DFT results

| Compound | Symmetry | System | Functional | Remark | Result |
|---|---|---|---|---|---|
| GaB2P3 | P3m1 | V_{P}× center (site 6 of 6), 48-site supercell | r2SCAN | - | computed E_gap (HOMO-LUMO) 0.000 eV |
| LaYP2 | P4/mmm | V_{P}× center (next to 2 La and 4 Y), supercell size: 32 atoms, reference: pure elements | LDA | doubtful: it includes the strain energy of another functional's geometry | defect formation energy 3.2 eV |
| Ba2CuO4 | I4/mmm | (001) face, 12.8 Å thick film | r2SCAN+D3(BJ)-ATM | - | N(E) within ~0.2 eV of EF 0.519 states/eV per atom |
| Ta5AlSi2 | Fmmm | Pb_{Al} center, substituted fraction x = 1/4 | r2SCAN+SOC | - | substitutional energy 2.1 eV |
| PtNi6Zn2 | C2/m | (100) surface, 3.8 Å film | vdW-DF | - | computed energy band gap 0.0 eV |
| PbBiO2F | P21/m | V_{O}× center (next to 1 Bi and 3 Pb), 30-site supercell | HSE06 | - | computed largest Eg near the Fermi energy 1.568 eV; computed E_gap (HOMO-LUMO) 1.227 eV |
| La5YSb6 | C2/m | (010) face, 13.6 Å thick film | PET-OMAD-S (machine-learned potential) | - | γ_surf 0.8 J/m^2 |
| Mn3Fe2Co2 | R-3m | - | MEAM (force field) | without LO-TO splitting | ω_max(Γ) 252 1/cm |
| LaTaO4 | Cmc21 | Se_{O} center (site 4 of 4), 12.5% Se doping | DSH | - | computed largest Eg near the Fermi energy 3.688 eV; computed E_gap (HOMO-LUMO) 3.688 eV |
| Cr2Pt6B | - | (111) film, about 14 Å thick (on the ordered crystal's own axes) | HSE06 | - | vacuum work function 5.6 eV |
| K2HF | P4/mmm | Ba_{K} center (next to 4 F and 2 H), substituted fraction x = 1/16 | PBEsol | - | substitutional energy 0.8 eV |
| MoIr4Cu3Al4 | C2 | V_{Ir}× center (next to 5 Al, 4 Cu, 2 Ir and 1 Mo), supercell size: 36 atoms, reference: pure elements | PBEsol | - | defect formation energy 2.4 eV |